First-principles data

Crystal  Functional  Remark  Dissociation energy at 0 K [eV]
gas-phase dissociation RuEt(CO)⁻ → RuEt⁻ + CO  ωB97M-V//ωB97X-D3(BJ)  not checked against measurements; unsure, as CCSD(T) disagrees; a ground state's spin is unsure; spin-contaminated  2.18
I atom loss from gas-phase AlFI$_2$⁻ to give AlFI⁻  ωB97M-V//ωB97X-D3(BJ)  not checked against measurements  2.32
gas-phase reaction MoCl$_4$(NH$_2$)⁻ → MoCl$_3$(NH$_2$) + Cl⁻  ωB97M-V//ωB97X-D3(BJ)  not checked against measurements  2.68
reaction TiCl$_2$(NH$_2$)⁺(g) → TiCl$_2$(g) + NH$_2$⁺(g)  ωB97M-V//ωB97X-D3(BJ)  not checked against measurements  6.64